Calculated properties

layer of atomically adsorbed P on θ-CuAl₂(101) terminated by both Al and Cu, cell cross-section 1.41 nm^2 / r2SCAN+rVV10//rev-vdW-DF2 (remark: not checked against measurements; the surface itself rearranges; at best metastable in rev-vdW-DF2; may be far too high, as forms that rebuild the surface were set aside) / ΔEf per adsorbate at 14.9 nm^-2 vs. PH₃(g) and H₂(g), mean -0.33 eV
an adlayer of IrCp on Ir(100), 1.19 nm² cell / rev-vdW-DF2 (remark: not checked against measurements; a forced packing, past saturation) / integral formation energy per adsorbate at 5.0 nm⁻², Ir(s)/CH₄(g)/H₂(g) references 5.74 eV
atomic O adsorbed on the Al/Cu-terminated (001) surface of η2-CuAl (axis setting b < c < a), cell cross-section 1.23 nm^2 / rev-vdW-DF2 (remark: not checked against measurements; the surface itself rearranges; at best metastable in rev-vdW-DF2; lies above a mixture of thinner and denser layers in rev-vdW-DF2) / average formation energy per adsorbate at a coverage of 6.5 nm⁻², relative to gas-phase O₂ -3.95 eV
adlayer of EtCp on Al-terminated Ni2Al3(10-11), cell cross-section 1.21 nm^2 / RPBE//rev-vdW-DF2 (remark: not checked against measurements) / ΔEf per adsorbate at 0.8 nm^-2 vs. CH₄(g) and H₂(g), mean 7.31 eV / ΔEf per adsorbate at 1.7 nm^-2 vs. CH₄(g) and H₂(g), mean 7.59 eV / ΔEf per adsorbate at 2.5 nm^-2 vs. CH₄(g) and H₂(g), mean 7.82 eV / ΔEf per adsorbate at 3.3 nm^-2 vs. CH₄(g) and H₂(g), mean 8.05 eV / ΔEf per adsorbate at 4.1 nm^-2 vs. CH₄(g) and H₂(g), mean 8.27 eV